Calculated properties

[DFT-PBEsol] As3BiS7Sn (Cm) (remark: doubtful: the cell and its end members may not have kept one structure): mixing energy relative to SnBi4S7 and SnAs4S7 in the Cm structure = 0.238 meV per atom